According to DFT-PBEsol, a vanadium-on-Ti substitution (site 6 of 6) in trigonal Ti2CN (space group P3m1, No. 156) (1 of 24 replaced) (remark: doubtful) has a net spin magnetic moment per cell of 1.014 μ_B.